First-principles data

formula & space group & method & remark & net magnetic moment [μB/atom] \\
\hline
Sm2Nb2O7 & R3m & DFT (r2SCAN) & 4f moments left out; the magnetic order is undecided & 0.00 \\
Mg₃ZrO₅ (magnesium zirconium oxide) & Pc & r²SCAN+rVV10 & - & 0.00 \\
Al₂WO₅ (aluminum tungsten oxide) & C2 & DFT (r2SCAN) & the magnetic order is undecided & 0.05 \\
YCrS₃ (yttrium chromium sulfide) & Pnma & DFT (r2SCAN) & the magnetic order is undecided & 0.60 \\
Dy₂MnSi (dysprosium manganese silicide) & Pmma & DFT (r2SCAN) & 4f moments left out & 0.00 \\
Ba₂MoN₂ (barium molybdenum nitride) & Ibam & DFT (r2SCAN) & the magnetic order is undecided & 0.08 \\
SnSiSe₃ & Cc & rev-vdW-DF2 & - & 0.00 \\
CaAgCuCl₄ (calcium silver copper chloride) & P2₁/c & DFT (r2SCAN) & - & 0.00 \\
AgInO(AsO4) & C2/c & r²SCAN+rVV10 & - & 0.00 \\
CaFe₈As₂₄ (calcium iron arsenide) & Pm3̄ & DFT (r2SCAN) & the magnetic order is undecided & 0.00 \\
GeSi₂N₄ & Cc & DFT (r2SCAN) & - & 0.00 \\
Mo-Al compound MoAl₁₂ & Im3̄ & DFT (r2SCAN) & - & 0.00 \\